Compound	Theory	Remark	Gibbs energy of reaction at 700 K and 1 bar [kJ/mol]
the gas-phase reaction AlH2(SiH3) → AlH + SiH4	ωB97M-V//PBE0-D3(BJ)	not checked against measurements	35
gas-phase reaction Mo(PF3)5 → Mo(PF3)4 + PF3	ωB97M-V//PBE0-D3(BJ)	this method missed its lab check	34